Formula & Symmetry & System & Theory & Remark & Result & observed \\
\hline
sinoite (disilicon dinitride oxide) & - & (110) face, 18.8 Å thick & PBE0 & - & valence band maximum below the vacuum level 8.03 eV & - \\
VNbS4 & Pm & sheet, 1 layer & DFT-LDA & doubtful & work function Φ 6.28 eV & - \\
B2 IrAl & Pm3̄m, #221 & Ga substituting for Al, 1-in-16 replacement & LAK & doubtful: it includes the strain energy of another functional's geometry & substitution energy 1.33 eV & - \\
Al2SSe & P-6m2 & - & MACE-MPA-0+D3(BJ) (machine-learned potential) & - & atomic volume 23.5 Å3/atom & - \\
PtNiGeSi & Pmn2₁, #31 & (100) face, 7.1 Å thick & DFT (PBEsol) & - & E_surf 1.70 J/m² & - \\
rubidium bromide (RbBr) & Immm, #71 & biaxially strained by +3% in the (110) plane & DFT (PBE) & - & a-axis length 4.847 Å; cell length b 5.112 Å; c-axis length 7.229 Å & - \\
In4NPAs2 & P1 & Ge substituting for N, 1 in 4 & r2SCAN meta-GGA & doubtful: the average over energy may be far from the value at the Fermi level itself, and can even change the other way & DOS near EF (about ±0.4 eV) 0.149 states/eV per atom & - \\
sodium iodide (NaI) & Fm3̄m, #225 & neutral vacant I site, 32 atoms per supercell & DFT (PBEsol) & - & net spin magnetic moment per cell 1 μB; highest spin magnetic moment among all atomic sites 0.010 μB & - \\
epsilon-Au₃In & - & (001) face, 10.2 Å thick & WC & doubtful: it includes the strain energy of another functional's geometry & E_surf 0.70 J/m² & - \\
Cs₂SnBrI₅ & I4mm, #107 & Sb substituting for Sn, 1-in-4 replacement & DFT (PBEsol) & - & substitution energy 0.64 eV & - \\
molybdenum phosphide (MoP) & P6₃/mmc, #194 & (101̄0) face, 14.0 Å thick & DFT (PBE) & - & average nearest-neighbor distance 2.411 Å; slab thickness between the outermost nuclei 13.12 Å; shortest interatomic distance d_min 2.306 Å & - \\
intermetallic NiFe & C2/m, #12 & (100) face, 12.3 Å thick & DFT (PBE) & - & work function Φ 4.89 eV & - \\
A15 Ta₃Sb & - & - & DFT (PBE) & - & DOS near EF (about ±0.4 eV) 0.474 states/eV per atom; shear modulus (VRH average) 83.37 GPa; Young's modulus (Voigt–Reuss–Hill average) 217.9 GPa; elastic stiffness c11 358.3 GPa; elastic stiffness c12 103.3 GPa; elastic stiffness c44 62.33 GPa & - \\
TiSiN₂O & Cc, #9 & neutral vacant N site (next to 2 Si and 1 Ti), 30-atom supercell, referenced to the pure elements & vdW-DF-C09 & doubtful: it includes the strain energy of another functional's geometry & formation energy E_f 4.65 eV & - \\
zinc-blende cadmium telluride & F4̄3m, #216 & (110) face, 6.9 Å thick & HSE06@PBE & - & calculated minimum vertical band gap 2.216 eV & bulk CdTe (zincblende, F-43m): band gap 1.43 eV (298 K) \\
LaRhSi₃ (lanthanum rhodium silicide) & I4mm, #107 & (100) face, 10.6 Å thick & DFT (PBEsol) & - & DOS near EF (about ±0.2 eV) 0.368 states/eV per atom & - \\
LuSi₂NbO₈ & I4̄m2, #119 & - & r2SCAN meta-GGA & - & atomic volume 10.8 Å3/atom & - \\
ThCo₂As₂ (thorium cobalt arsenide) & P4/nmm, #129 & (100) face, 4.1 Å thick & DFT (PBEsol) & - & net magnetization 0.00 μB per atom & - \\
intermetallic IrPt & R3̄m, #166 & - & r2SCAN meta-GGA & - & a-axis length 2.763 Å; c-axis length 13.42 Å & - \\
intermetallic LiPt & - & (112̄0)-oriented film, roughly 8 Å in thickness, outermost Li sites occupied by In & DFT-LDA & - & DOS near EF (about ±0.2 eV) 0.529 states/eV per atom & - \\
Li₄Cl₃F & Pm3̄m, #221 & - & MACE-MPA-0 (machine-learned potential) & doubtful: the cell and its end members may not have kept one structure & formation energy referenced to the Fm3̄m phases of LiF and LiCl 107.9 meV/atom & - \\
VSnS4 & C2/m & sheet, 2 layers & PBE+D3(BJ) & - & DOS near EF (about ±0.2 eV) 0.393 states/eV per atom; spin polarization around the Fermi energy 71.08 %; highest spin magnetic moment among all atomic sites 0.806 μB & - \\
lutetium tantalate (LuTaO₄) & P2/c, #13 & Zr substituting for Ta, 1-in-4 replacement & DFT (PBE) & - & substitution energy 1.37 eV & - \\
BaSrHgAs₂ (barium strontium mercury arsenide) & P3m1, #156 & (112̄0) face, 4.6 Å thick & SevenNet-l3i5 (machine-learned potential) & - & E_surf 0.31 J/m² & - \\